LiAlSn<sub>2</sub>O<sub>6</sub> in R3 | SevenNet-l3i5 (machine-learned potential) | volume: 11.0 Å³/atom
Ti<sub>6</sub>AgTe<sub>2</sub> in P-62m | PET-OMAD-S (machine-learned potential) | volume: 17.9 Å³/atom
Y<sub>3</sub>CuNi<sub>2</sub> in P4/mmm | PBEsol | volume: 19.0 Å³/atom
Cs<sub>2</sub>Li<sub>4</sub>AsSb in Pmm2 | r2SCAN+D4 | volume: 29.2 Å³/atom